transition-state theory on HSE06-D3(BJ)//r²SCAN+rVV10 run on amorphous SiO2 with 4.1 OH per nm², reaction O-H* + RuCp2 → O-Ru(C5H5)* + CpH (RuCp2 = bis(cyclopentadienyl)ruthenium) at a full inhibitor layer of butylphosphonic acid (bound by BuPO3H2 + OH* → PC4H10O3* + H2O; 3.4 per nm²), less one molecule per cell,, 1.45 nm² cell, gas at 10 Pa (remark: not checked against measurements; an unconfirmed saddle; one patch of a glass that a learned potential made; the separated products may be too high; the slab has a lower form; with estimated vibrations) finished: log10 of net reaction events per site per second at 150 °C, disregarding competing reactions = -20.3, log10 of net reaction events per site per second at 250 °C, disregarding competing reactions = -16.5, log10 of net reaction events per site per second at 350 °C, disregarding competing reactions = -14.0
LDA run on lanthanum-doped ZrO₂ in the polar Pca2_1 phase, La on 6.25% of cation sites with compensating V_O on 1.56% of O sites, (001)-oriented film, ε = -3% (biaxial), one Zr₃₀La₂O₆₃ special quasirandom structure, monodomain, x1 along the long cell axis, x3 along P referenced to fluorite (remark: not checked against measurements; functionals disagree widely) finished: piezoelectric tensor element e33 = -0.94 C/m2